Calculated properties

RPBE//rev-vdW-DF2 predicts that the transfer of one hydrogen atom from CH3OH* to the surface, leaving CH3O*, on Mo(110) initially covered with 2.3 Cp rings/nm² (slab cell with a surface area of 1.75 nm²) (remark: not checked against measurements) has a reaction energy (each species adsorbed separately) of -1.26 eV.
r2SCAN-D4//ωB97X-D3(BJ) predicts that the gas-phase dissociative ionization e⁻ + Mo(EtCp)(CO) → Mo(CO) + EtCp⁺ + 2 e⁻ (remark: not checked against measurements; a ground state's spin is unsure) has a thermochemical threshold energy at 0 K of 11.58 eV.
r2SCAN+rVV10 predicts that the reaction [S]* + Mo(C6H6)2 → [S]Mo(C6H6)* + C6H6 at a full inhibitor layer of butanethiol (bound by BuSH → C4H9* + S* + ½ H2; 2.7 per nm²) on bare W(110) (1.48 nm² cell) (remark: not checked against measurements; a structure isn't fully relaxed; an unconfirmed saddle) has a transition-state energy (relative to the separated reactants) of 1.72 eV.
r2SCAN+rVV10 predicts that O-for-Bi substitution in a freestanding monolayer of BiOCl (remark: the carrier is lower when delocalised; one charge is never the lowest in HSE06 (negative U); such values missed their lab check) has a transition level above valence band (+1/0) of -0.36 eV, a transition level below conduction band (+1/0) of 3.56 eV and a transition level relative to the vacuum level (+1/0) of -8.07 eV.